First-principles data

crystal & system & theory & remark & result \\
\hline
Sn(NMe2)4 adsorbed on Mo(110), with half a layer of O in threefold hollows (2×1) & undissociated, 0.89 molecules/nm² & vdW-DF2 & not checked against measurements & adsorption energy (negative if bound) -1.80 eV \\
atomic H adsorbed on α-cristobalite SiO2(101) with 4.9 Si-CH3 per nm² & coverage 0.61 per nm² & HSE06-D3//r²SCAN+rVV10 & not checked against measurements; at best metastable, as a reacted form is lower in r2SCAN+rVV10 & adsorption energy (negative if bound) -0.04 eV; adsorption energy (against half a free H2 molecule) 2.23 eV \\
AlCl₃ adsorption complex on Si₀.₅Ge₀.₅(100)-(2x1) at an chlorine coverage of one atom per dimer atom & molecular adsorption, coverage 0.82 nm⁻² & rev-vdW-DF2//r²SCAN+rVV10 & not checked against measurements; one random arrangement of the alloy; counts from the monomer, though the vapour can be largely dimers & adsorption energy (negative if bound) -0.55 eV \\
CO adsorbate on a substrate-free MoS$_{2}$ monolayer & undissociated, 0.72 molecules/nm² & RPBE-D3//r²SCAN+rVV10 & not checked against measurements & adsorption energy (negative if bound) -0.13 eV \\
thiophene adsorbed on bare Ru(0001) & coverage 0.99 per nm², intact & r²SCAN+rVV10 & this method missed its lab check; at best metastable, as a reacted form is lower in r2SCAN+rVV10 & adsorption energy (negative if bound) -2.95 eV \\
AlMe3 adsorbed on GaN(0001), with three Cl for every four top Ga atoms & undissociated, 0.95 molecules/nm² & ωB97M-V//r²SCAN+rVV10 & not checked against measurements; the slab has an unscreened polarization field; counts from the monomer, though the vapour can be largely dimers; at best metastable, as a reacted form is lower in r2SCAN+rVV10; a bond of the surface opens & adsorption energy (negative if bound) -1.05 eV \\
Br* on Si-terminated tetragonal MoSi$_{2}$(112) with additional Si preadsorbed at a coverage of 7.3 nm⁻² & lateral cell area: 1.24 nm² & rev-vdW-DF2 & this method missed its lab check on clean surfaces; the surface itself rearranges; the layer rearranges into a lower form than its reference; the search may have missed a lower arrangement of the layer & adsorption energy (negative if bound) -3.09 eV; change in adsorption energy from the clean surface (positive if weaker) 0.16 eV \\
H$_{2}$Se adsorbed on the clean Cu(111) surface & undissociated, 1.14 molecules/nm² & r²SCAN+rVV10 & this method missed its lab check & adsorption energy (negative if bound) -0.64 eV \\
SiMe3(NEt2) adsorbed on bare W(110) & undissociated, 0.88 molecules/nm² & rev-vdW-DF2 & the same calculation in r2SCAN+rVV10 missed its lab check & adsorption energy (negative if bound) -0.93 eV \\
SiMe3(NHSiMe3) adsorbed on bare Co(0001) & undissociated, 0.68 molecules/nm² & vdW-DF2 & the same calculation in r2SCAN+rVV10 missed its lab check; at best metastable, as a reacted form is lower in r2SCAN+rVV10 & adsorption energy (negative if bound) -0.57 eV \\
F/monolayer WSe$_{2}$ (freestanding) & adsorbate loading of 0.66 per nm² & HSE06-D3//r²SCAN+rVV10 & not checked against measurements & adsorption energy (negative if bound) -1.27 eV; adsorption energy (against half a free F2 molecule) -0.49 eV \\
NiCp2 adsorbed on bare CoSi2(111), ending in a Si-Co-Si trilayer & undissociated, 0.91 molecules/nm² & rev-vdW-DF2 & not checked against measurements; partly dissociated, with a bond stretched by over 18% & adsorption energy (negative if bound) -1.43 eV \\